Crystal; Space group; Case; Method; Remark; Result
Ta2SiS2; R-3m; -; PBE+D3(BJ); -; electronic density of states near the Fermi level (within about 0.2 eV) 0.345 states/eV per atom
Ca3AsCl3; Pm-3m, no. 221; neutral vacancy on the Cl sublattice, 28-atom cell; LDA; doubtful: the run may have ended in a false, metastable or unconverged electronic or spin state; "computed largest gap near EF 1.440 eV; computed HOMO-LUMO gap 0.000 eV"
ordered Nb0.5Ta0.5TiSi2; Pmmm, no. 47; neutral vacancy on the Ta sublattice, 32-atom cell; WC; -; electronic density of states near the Fermi level (within about 0.4 eV) 0.558 states/eV per atom
KNaPbN2; P-4m2; -; WC; -; electronic density of states near the Fermi level (within about 0.4 eV) 0.326 states/eV per atom